Calculated properties

1. orthorhombic Ti4Mn3Rh in Pmmm: r2SCAN unscreened Drude plasma energy 4.34 eV, lowest bare plasma energy over all polarisations 4.03 eV, ħω of the lowest plasmon 10.09 eV, solar energy absorption of an opaque layer 42 %, visible light transmittance of a 10 nm film 21 %, spectral width of the hyperbolic regime 0.00 eV
2. orthorhombic Sc4RhCu3 in Pmmm: r2SCAN unscreened Drude plasma energy 5.07 eV, lowest bare plasma energy over all polarisations 5.00 eV, ħω of the lowest plasmon 13.37 eV, −ε_1/ε_2 at 633 nm 0.43, solar energy absorption of an opaque layer 41 %, visible light transmittance of a 10 nm film 49 %
3. NiRuIr2 in P4/mmm: r2SCAN unscreened Drude plasma energy 7.47 eV, lowest bare plasma energy over all polarisations 6.63 eV, −ε_1/ε_2 at 633 nm 0.67, solar energy absorption of an opaque layer 22 %, visible light transmittance of a 10 nm film 9 %, spectral width of the hyperbolic regime 0.00 eV
4. tetragonal Y2Ni3RuGa4 in P-4m2: r2SCAN unscreened Drude plasma energy 4.19 eV, lowest bare plasma energy over all polarisations 3.12 eV, ħω of the lowest plasmon 14.29 eV, −ε_1/ε_2 at 633 nm 0.46, solar energy absorption of an opaque layer 37 %, visible light transmittance of a 10 nm film 29 %
5. tetragonal Ti5Ru4Zn in P4/mmm: r2SCAN unscreened Drude plasma energy 2.78 eV, lowest bare plasma energy over all polarisations 2.02 eV, ħω of the lowest plasmon 11.97 eV, solar energy absorption of an opaque layer 44 %, visible light transmittance of a 10 nm film 12 %, spectral width of the hyperbolic regime 0.00 eV
6. V3Fe2 in P4/mmm: r2SCAN unscreened Drude plasma energy 4.34 eV, lowest bare plasma energy over all polarisations 3.33 eV, ħω of the lowest plasmon 15.97 eV, solar energy absorption of an opaque layer 40 %, visible light transmittance of a 10 nm film 22 %, spectral width of the hyperbolic regime 0.00 eV
7. AuSn3Te2 in I4/mmm: r2SCAN+rVV10 unscreened Drude plasma energy 5.40 eV, lowest bare plasma energy over all polarisations 5.16 eV, ħω of the lowest plasmon 14.98 eV, −ε_1/ε_2 at 633 nm 0.28, solar energy absorption of an opaque layer 30 %, visible light transmittance of a 10 nm film 13 %
8. Ti2Ir2Au in P4/mbm: r2SCAN unscreened Drude plasma energy 4.01 eV, lowest bare plasma energy over all polarisations 3.72 eV, ħω of the lowest plasmon 12.46 eV, solar energy absorption of an opaque layer 43 %, visible light transmittance of a 10 nm film 16 %, spectral width of the hyperbolic regime 0.00 eV